Formula, Symmetry, Method, Remark, Result
Co₃VP₄O₁₆, #6, r²SCAN+U, -, Curie–Weiss temperature -162 K; magnon bandwidth 27 meV; spin stiffness D 185 meV Å²; exchange stiffness 0.55 pJ/m
V₃SeI₇, #1, r²SCAN+U+rVV10, -, magnetization M 0.55 μ_B/atom
Fe₄Ti₅Sb₄, #160, DFT (r2SCAN), "metallic, and in good metals electrons carry most of the heat", B/G ratio 1.66; longitudinal speed of sound 5.13 km s⁻¹; S-wave velocity V_S 2.96 km s⁻¹; average acoustic velocity 3.29 km s⁻¹; θ_Debye 382 K; minimum lattice thermal conductivity 0.93 W m⁻¹ K⁻¹
BaSiAs3, P1, r²SCAN+rVV10, -, E_f -0.57 eV per atom